[r²SCAN] tetragonal SnGa2MgLi4O8(100) surface in P4_32_12: ionisation energy = 5.95 eV
[r²SCAN] tetragonal Ag2GaO4 (silver gallium oxide) in I4_1/amd, (101) surface: electron work function = 5.81 eV
[HSE] tetragonal MgCd4O5 (magnesium cadmium oxide) in I4/mmm: calculated bandgap energy = 1.21 eV
[GGA-PBEsol] trigonal In3N2 (indium nitride) in P3m1: atomic volume = 17.8 Å³ per atom
[r²SCAN] orthorhombic Ca2SnO4 (calcium tin oxide) in Pbam, (101) surface (remark: on (101), next to Ca and O): activation barrier E_a for dissociative adsorption of H2(g) calculated with the r2SCAN functional = 0.04 eV, dissociation barrier of adsorbed H2 (r2SCAN) = 0.19 eV, r2SCAN transition-state energy for H2 dissociation = 0.04 eV, final-state energy for H2 dissociation onto adjacent sites (r2SCAN) = -0.10 eV
[r²SCAN] monoclinic Sc4Hf8Ta4C15 (scandium hafnium tantalum carbide) in P2/m, dilute O solute: ΔH_sol(O on C site) = -7.34 eV, solution energy of O on the C site at saturation = -0.59 eV, misfit volume of substitutional oxygen on the carbon sublattice = -3.6 Å^3
[HSE] Be5Al6Si5As16 in P-4: formation energy = -0.38 eV per atom
[r²SCAN] AgTi3Se6 in P-31m: formation energy = -1.15 eV per atom
[r2SCAN+U] Ba3Bi4O9 in R3: formation energy = -1.99 eV per atom
[r²SCAN] TaMo2C3 in P63/mmc: net spin moment = 0.00 Bohr magnetons per atom
[r2SCAN+rVV10] CsNaMoO4 in F-43m, (110) surface (remark: perhaps lowered by a distortion): specific surface energy = 0.21 J/m2
[r²SCAN] CePrF6 in P321 (remark: 4f moments left out; the magnetic order is undecided): net spin moment = 0.12 Bohr magnetons per atom
[r²SCAN] cubic Dy3SbO6 in I2_13: formation energy = -3.21 eV per atom
[r2SCAN+rVV10] CsAu3S2 in P-3m1, (11-20) surface: specific surface energy = 0.42 J/m2
[r²SCAN] tetragonal Ra2SnO4 (radium tin oxide) in I4/mmm: rigidity modulus = 47 GPa, Young modulus = 122 GPa
[r²SCAN] NiCuH in P4/nmm: atomic volume = 8.0 Å³ per atom